Computed values

## Zn2CoSc in Cmcm, #63
DFT (r2SCAN) results
formation energy: -0.21 eV per atom

## SnAuLaS in R-3m, #166
r2SCAN+rVV10 results
electrons per atom (filled shells, La 5d): 1.8
electrons per atom (filled shells, La 4f): 0.2
band centre from the Fermi level (filled shells, La 4f): -2.33 eV
electrons per atom (filled shells, Au 5d): 9.6
band centre from the Fermi level (filled shells, Au 5d): -4.84 eV
electrons per atom (filled shells, Sn 5s): 1.6